First-principles data

With BEEF-vdW, we obtain for ZrPt₂Zn in P4/mmm a lowest zone-center optical phonon frequency (negative if imaginary) of 45.32 1/cm.
Calculations on In2P2S2Te5Se in P1 (+0.5% uniaxial strain along [010]) with GGA-PBEsol yield a lowest zone-center optical phonon frequency (negative if imaginary) of 26.06 1/cm.
Calculations on Pb₂ZnS₃ in Cmcm with GGA-PBEsol yield a direction-averaged hole mass m_h (harmonic mean) of 0.352 m_e.
With GGA-PBEsol, we obtain for Ag₂CdPbTe₄ in I-42m a bulk elastic modulus of 43 GPa.
Calculations on vanadium(II) selenide (VSe) in P6₃/mmc (-1% uniaxial strain along [0001]) with r²SCAN (remark: not the ground state; without LO-TO splitting) yield a highest phonon wavenumber at q = 0 (without LO–TO splitting) of 258 1/cm.
Calculations on rutile (titanium(IV) oxide) with LDA yield a computed minimum direct band gap of 1.786 eV. As measured, TiO2 (P42/mnm) has a smallest direct gap of 3.2 eV (rutile).
Calculations on FrGaO2 in I-42d (-1.2% biaxial strain in the (001) plane) with PET-MAD-S 1.6 (machine-learned potential) yield an average volume per atom of 19 Å³ per atom.
With MACE-MPA-0 (machine-learned potential), we obtain for Hg₅AuCu₂ in I4/mmm (remark: doubtful: the cell and its end members may not have kept one structure) a ΔH_mix relative to Au₃Cu (Pm-3m) and Hg₃Cu (Pm-3m) of 10.38 meV/atom.
Calculations on ReRh₂Al₃ in P4/mmm with r²SCAN yield an a-axis lattice constant of 2.979 Å, a lattice parameter c of 9.124 Å, a crystallographic density D_x of 9.698 g cm⁻³, a mean nearest-neighbour (NN) spacing of 2.590 Å and a mean Re–neighbor distance (8 nearest neighbors) of 2.625 Å.
With GGA-PBEsol, we obtain for In2Ga5As7 in I-4m2 (remark: without LO-TO splitting) a highest phonon wavenumber at q = 0 (without LO–TO splitting) of 265 1/cm.
With r²SCAN, we obtain for Zn5S4Te in I-4 an electron band mass of 0.17 m_e.
With GAM, we obtain for WMoRhAg in Pmmm a formation enthalpy of 0.5 eV per atom.